Simulation summary

| Formula | Case | Method | Remark | Result |
|---|---|---|---|---|
| *CH₂C(C)CH + *O → *CH₂C(C)C + *OH on Ru(101̄5) | - | harmonic transition-state theory on rev-vdW-DF2 | this method missed its lab check on barriers | log10 k_fwd (s⁻¹ per site, unit coverages) at 200 °C -1.5; log10 k_fwd (s⁻¹ per site, unit coverages) at 300 °C 1.1; log10 k_fwd (s⁻¹ per site, unit coverages) at 400 °C 2.9; log₁₀(k_−1/s⁻¹), reverse step, per site with θ = 1 for each reacting adsorbate, T = 300 °C 2.8 |
| CH₂NH₂* → CH₂NH* + H* on Rh(111) | - | harmonic transition-state theory on r2SCAN+rVV10//rev-vdW-DF2 | the same calculation in rev-vdW-DF2 missed its lab check on barriers; the slab's lower magnetic state isn't used | log10 of the forward rate constant in s⁻¹ at 200 °C 0.9; log10 of the forward rate constant in s⁻¹ at 300 °C 3.0; log10 of the forward rate constant in s⁻¹ at 400 °C 4.5; log₁₀(k_−1/s⁻¹), reverse step, per site with θ = 1 for each reacting adsorbate, T = 300 °C 1.8 |
| *CH₃ + *O → *CH₂ + *OH on Co(0001) | - | harmonic transition-state theory on rev-vdW-DF2 | this method missed its lab check on barriers | log10 k_fwd (s⁻¹ per site, unit coverages) at 200 °C 0.8; log10 k_fwd (s⁻¹ per site, unit coverages) at 300 °C 3.0; log10 k_fwd (s⁻¹ per site, unit coverages) at 400 °C 4.5; log₁₀(k_−1/s⁻¹), reverse step, per site with θ = 1 for each reacting adsorbate, T = 300 °C 6.1 |
| reaction TaCp(NH)(CO)* → TaCp(CO)* + NH* on N-terminated ε-TaN(10-11) | - | harmonic transition-state theory on rev-vdW-DF2 | this method missed its lab check on barriers; the saddle has no imaginary mode on a rigid slab; the barrier may be too low, as DFT didn't follow the whole path | log10 of the forward rate constant in s⁻¹ at 200 °C 9.1; log10 of the forward rate constant in s⁻¹ at 300 °C 9.7; log10 of the forward rate constant in s⁻¹ at 400 °C 10.2; log₁₀(k_−1/s⁻¹), reverse step, per site with θ = 1 for each reacting adsorbate, T = 300 °C 4.3 |
| NH₃* dissociation to NH₂* + H* on Br/Mo(110) with 3.6 Br atoms/nm² | surface cell area 1.12 nm² | harmonic transition-state theory on optB88-vdW//rev-vdW-DF2 | the same calculation in rev-vdW-DF2 missed its lab check on clean surfaces' barriers | log10 of the forward rate constant in s⁻¹ at 200 °C 5.8; log10 of the forward rate constant in s⁻¹ at 300 °C 6.9; log10 of the forward rate constant in s⁻¹ at 400 °C 7.7; log₁₀(k_−1/s⁻¹), reverse step, per site with θ = 1 for each reacting adsorbate, T = 300 °C -0.1 |
| elementary step CH₂CN(CH₂)CH₂* + * → CH₂CNCH₂* + CH₂* on Si-terminated NiSi₂(111) | - | harmonic transition-state theory on r2SCAN+rVV10//rev-vdW-DF2 | the same calculation in rev-vdW-DF2 missed its lab check on barriers | log10 of the forward rate constant in s⁻¹ at 200 °C -3.2; log10 of the forward rate constant in s⁻¹ at 300 °C -0.3; log10 of the forward rate constant in s⁻¹ at 400 °C 1.7; log₁₀(k_−1/s⁻¹), reverse step, per site with θ = 1 for each reacting adsorbate, T = 300 °C 4.0 |
| reaction Ir(hfac)(CO)2* → Ir(hfac)(CO)* + CO* on Ir(111) | hfac: hexafluoroacetylacetonate | harmonic transition-state theory on r2SCAN+rVV10//rev-vdW-DF2 | the same calculation in rev-vdW-DF2 missed its lab check on barriers | log10 of the forward rate constant in s⁻¹ at 200 °C 10.1; log10 of the forward rate constant in s⁻¹ at 300 °C 10.6; log10 of the forward rate constant in s⁻¹ at 400 °C 11.0; log₁₀(k_−1/s⁻¹), reverse step, per site with θ = 1 for each reacting adsorbate, T = 300 °C 8.0; log10 of the reactive sticking coefficient at 300 °C 0.0 |
| MoNCl₂_ads + H_ads → MoNCl_ads + HCl_ads on Mo₂N(001) (β phase, Mo/N-terminated) | - | harmonic transition-state theory on rev-vdW-DF2 | this method missed its lab check on barriers; probably too high; no saddle, and the path may rise further | log10 k_fwd (s⁻¹ per site, unit coverages) at 200 °C -10.6; log10 k_fwd (s⁻¹ per site, unit coverages) at 300 °C -6.1; log10 k_fwd (s⁻¹ per site, unit coverages) at 400 °C -2.9; log₁₀(k_−1/s⁻¹), reverse step, per site with θ = 1 for each reacting adsorbate, T = 300 °C 8.4 |
| loss of one H atom from adsorbed Si₂H₆ to the surface, forming SiH₃SiH₂* and H*, on Si-terminated TiSi₂ (C54) (111) | - | harmonic transition-state theory on optB88-vdW//rev-vdW-DF2 | the same calculation in rev-vdW-DF2 missed its lab check on barriers | log10 of the forward rate constant in s⁻¹ at 200 °C 11.9; log10 of the forward rate constant in s⁻¹ at 300 °C 12.0; log10 of the forward rate constant in s⁻¹ at 400 °C 12.1; log₁₀(k_−1/s⁻¹), reverse step, per site with θ = 1 for each reacting adsorbate, T = 300 °C 9.4; log10 of the reactive sticking coefficient at 300 °C -0.1 |
| reaction Al(CH3CH(CH2)CH3)(acac)* → Al(CH3CH(CH2)CH3)* + acac* on Al-terminated RuAl(100) | acac: acetylacetonate | harmonic transition-state theory on RPBE//rev-vdW-DF2 | DFT didn't follow the whole path | log10 of the forward rate constant in s⁻¹ at 200 °C -3.8; log10 of the forward rate constant in s⁻¹ at 300 °C -0.5; log10 of the forward rate constant in s⁻¹ at 400 °C 1.8; log₁₀(k_−1/s⁻¹), reverse step, per site with θ = 1 for each reacting adsorbate, T = 300 °C 12.6 |
| the reaction CHCCHCHC* → CCHCHC* + CH* on Al-terminated θ-CuAl2(001) | - | harmonic transition-state theory on RPBE//rev-vdW-DF2 | the surface itself rearranges | log10 of the forward rate constant in s⁻¹ at 200 °C -4.9; log10 of the forward rate constant in s⁻¹ at 300 °C -1.7; log10 of the forward rate constant in s⁻¹ at 400 °C 0.5; log₁₀(k_−1/s⁻¹), reverse step, per site with θ = 1 for each reacting adsorbate, T = 300 °C 1.1 |
| reaction C6H6* → CHCHCHCHCHCH* on Al-terminated γ-TiAl(110) | - | harmonic transition-state theory on r2SCAN+rVV10//rev-vdW-DF2 | the same calculation in rev-vdW-DF2 missed its lab check on barriers; the slab's lower magnetic state isn't used | log10 of the forward rate constant in s⁻¹ at 200 °C -1.4; log10 of the forward rate constant in s⁻¹ at 300 °C 0.6; log10 of the forward rate constant in s⁻¹ at 400 °C 2.1; lg(k_rev/s⁻¹) at 300 °C 3.8; log10 of the reactive sticking coefficient at 300 °C -10.4 |
| decomposition of adsorbed W(C₂H₄)Cl₄ to adsorbed WCl₄ and adsorbed C₂H₄ on the W(110) surface | - | harmonic transition-state theory on RPBE//rev-vdW-DF2 | - | log10 of the forward rate constant in s⁻¹ at 200 °C 7.2; log10 of the forward rate constant in s⁻¹ at 300 °C 8.3; log10 of the forward rate constant in s⁻¹ at 400 °C 9.0; log₁₀(k_−1/s⁻¹), reverse step, per site with θ = 1 for each reacting adsorbate, T = 300 °C 4.4 |
| the reaction Rh(CH2CHCH2)(CO)2* → Rh(CO)2* + CH2CHCH2* on Si-terminated MnP-type RhSi(011) (axes b < a < c) | - | harmonic transition-state theory on optB88-vdW//rev-vdW-DF2 | the same calculation in rev-vdW-DF2 missed its lab check on barriers | log10 of the forward rate constant in s⁻¹ at 200 °C 13.0; log10 of the forward rate constant in s⁻¹ at 300 °C 13.1; log10 of the forward rate constant in s⁻¹ at 400 °C 13.1; log₁₀(k_−1/s⁻¹), reverse step, per site with θ = 1 for each reacting adsorbate, T = 300 °C 6.6; log10 of the reactive sticking coefficient at 300 °C 0.0 |
| reaction Ti(CH3CH(CH3)O)2(NH3)* → Ti(CH3CH(CH3)O)2* + NH3* on N/Ti-terminated TiN(100) | - | harmonic transition-state theory on r2SCAN+rVV10//rev-vdW-DF2 | the same calculation in rev-vdW-DF2 missed its lab check on barriers | log10 of the forward rate constant in s⁻¹ at 200 °C 8.0; log10 of the forward rate constant in s⁻¹ at 300 °C 8.8; log10 of the forward rate constant in s⁻¹ at 400 °C 9.3; log₁₀(k_−1/s⁻¹), reverse step, per site with θ = 1 for each reacting adsorbate, T = 300 °C 8.5 |
| dissociation of adsorbed SiHF₃ into adsorbed SiHF₂ and F on the Ni/Si-terminated NiSi(111) surface | - | harmonic transition-state theory on RPBE//rev-vdW-DF2 | - | log10 of the forward rate constant in s⁻¹ at 200 °C 0.6; log10 of the forward rate constant in s⁻¹ at 300 °C 2.5; log10 of the forward rate constant in s⁻¹ at 400 °C 3.9; log₁₀(k_−1/s⁻¹), reverse step, per site with θ = 1 for each reacting adsorbate, T = 300 °C -3.6; log10 of the reactive sticking coefficient at 300 °C -13.7 |
| dissociation of adsorbed CH₃CH into adsorbed CH₂CH and H on the Al/Rh-terminated RhAl(110) surface | - | harmonic transition-state theory on rev-vdW-DF2 | this method missed its lab check on barriers | log10 of the forward rate constant in s⁻¹ at 200 °C 8.7; log10 of the forward rate constant in s⁻¹ at 300 °C 9.4; log10 of the forward rate constant in s⁻¹ at 400 °C 9.9; log₁₀(k_−1/s⁻¹), reverse step, per site with θ = 1 for each reacting adsorbate, T = 300 °C 5.7 |
| elementary step CHNH₂* + * → CNH₂* + H* on Al₃Ti(110) with Al termination | - | harmonic transition-state theory on optB88-vdW//rev-vdW-DF2 | the same calculation in rev-vdW-DF2 missed its lab check on barriers | log10 of the forward rate constant in s⁻¹ at 200 °C 8.2; log10 of the forward rate constant in s⁻¹ at 300 °C 9.1; log10 of the forward rate constant in s⁻¹ at 400 °C 9.7; log₁₀(k_−1/s⁻¹), reverse step, per site with θ = 1 for each reacting adsorbate, T = 300 °C 9.6 |
| surface reaction WOF₄* + SiCl₃* ⟶ WOF₃* + SiCl₃F* on the Si-terminated tetragonal WSi₂(112) slab | - | harmonic transition-state theory on RPBE//rev-vdW-DF2 | further bonds break past the saddle | log10 k_fwd (s⁻¹ per site, unit coverages) at 200 °C -1.8; log10 k_fwd (s⁻¹ per site, unit coverages) at 300 °C 0.6; log10 k_fwd (s⁻¹ per site, unit coverages) at 400 °C 2.3; log₁₀(k_−1/s⁻¹), reverse step, per site with θ = 1 for each reacting adsorbate, T = 300 °C -4.0 |